Within DFT (LDA), L12 ScGa3 (Pm-3m) is found to have a density of states within about 0.2 eV of the Fermi energy of 0.401 states/eV per atom. Within DFT-r2SCAN, trigonal B2NAs (P3m1) (remark: doubtful) is found to have a density of states within about 0.2 eV of the Fermi energy of 0.024 states/eV per atom.